Computed values

GGA-PBEsol gives LiAgH2 (R-3m) a formation enthalpy of -0.1 eV per atom.
MACE-MPA-0 (machine-learned potential) predicts that Sn₅C₇Si₄ (P3m1) has a formation enthalpy of 0.8 eV per atom.
GGA-PBE gives YFeGa₃ (P4/mmm) a formation enthalpy of -0.4 eV per atom.
GGA-PBE predicts that ordered Cs₀.₅Rb₀.₅Cl (R3̄m) has a formation enthalpy of -2.0 eV per atom.
GGA-PBE gives HfZrO4 (P21/c) a formation enthalpy of -3.5 eV per atom.
GGA-PBEsol predicts that MnFeNi₂ (Pmmm) has a formation enthalpy of 0.0 eV per atom.
TPSS gives AlVO2Se2 (Cmmm) (remark: doubtful: it includes the strain energy of another functional's geometry) a formation enthalpy of -1.4 eV per atom.
vdW-DF gives MgVO₃ (Cmcm) (remark: doubtful: it includes the strain energy of another functional's geometry) a formation enthalpy of -2.9 eV per atom.
PBE+D3(BJ) predicts that HfSSe (P3m1) has a formation enthalpy of -1.5 eV per atom.
r²SCAN gives Ta₂ReMoP₄ (P3m1) a formation enthalpy of -0.7 eV per atom.
GGA-PBEsol gives CuInO₂ (P3m1) a formation enthalpy of -0.9 eV per atom.
vdW-DF-C09 gives ordered Mg₀.₅Zn₀.₅O (P3m1) (P3m1-ordered, unlike-pair fraction 17%) (remark: doubtful: it includes the strain energy of another functional's geometry) a formation enthalpy of -2.2 eV per atom.
GGA-PBEsol predicts that CdBeSeTe (P3m1) has a formation enthalpy of -0.3 eV per atom.
PET-OMat-S (machine-learned potential) predicts that ordered In₀.₇₅Ga₀.₂₅Bi (P4̄3m) has a formation enthalpy of 0.0 eV per atom.
PET-OMat-S (machine-learned potential) gives LaInPb (I4₁md) a formation enthalpy of -0.4 eV per atom.
GGA-PBE predicts that Ti₄VC₅ (R3̄m) (remark: doubtful: it includes the strain energy of another functional's geometry) has a formation enthalpy of -0.8 eV per atom.
MACE-MPA-0 (machine-learned potential) predicts that Fe₆AgNi (P6̄m2) has a formation enthalpy of 0.2 eV per atom.
GGA-PBE predicts that Ba₂SnTiO₆ (P4mm) has a formation enthalpy of -2.6 eV per atom.
PET-OMat-S (machine-learned potential) gives TiMoSe₄ (P6̄m2) (remark: doubtful: it includes the strain energy of another functional's geometry) a formation enthalpy of -0.8 eV per atom.
GGA-PBEsol predicts that Cs₂PbBrI₅ (I4mm) has a formation enthalpy of -1.1 eV per atom.
r²SCAN predicts that WO₂ (P2₁/c) (remark: doubtful: it includes the strain energy of another functional's geometry) has a formation enthalpy of -1.8 eV per atom. Experimentally, WO2 (P21/c) has a formation enthalpy of -570 kJ/mol (298 K).
PET-OMat-S (machine-learned potential) gives In₃AgSn (Cm) a formation enthalpy of 0.0 eV per atom.
r²SCAN predicts that Li2NbPO6 (R3) (remark: doubtful: it includes the strain energy of another functional's geometry) has a formation enthalpy of -2.4 eV per atom.
SevenNet-l3i5 (machine-learned potential) gives a nanosheet of NbWS₄ a formation enthalpy of -0.9 eV per atom.
SCAN gives CdHg4Se5 (I-4m2) (remark: doubtful: it includes the strain energy of another functional's geometry) a formation enthalpy of -0.3 eV per atom.
GGA-PBE gives ordered MgS₀.₅Se₀.₅ (R3̄m) a formation enthalpy of -1.3 eV per atom.
GGA-PBE predicts that a nanosheet of InTaS₂Se₂ has a formation enthalpy of -0.6 eV per atom.
MACE-MPA-0 (machine-learned potential) gives Mg₂ZnO₃ (P3m1) (P3m1-ordered, unlike-pair fraction 17%) a formation enthalpy of -2.4 eV per atom.
LDA predicts that ordered InP₀.₂₅As₀.₅Sb₀.₂₅ (Pm) has a formation enthalpy of -0.2 eV per atom.
MACE-MPA-0 (machine-learned potential) predicts that eitelite Na₂MgC₂O₆ has a formation enthalpy of -2.0 eV per atom.
GGA-PBEsol gives LiLuO₂ (I4₁/amd) a formation enthalpy of -3.1 eV per atom.
MACE-MPA-0 (machine-learned potential) predicts that RuFe₅Pt₂ (Cmmm) has a formation enthalpy of 0.0 eV per atom.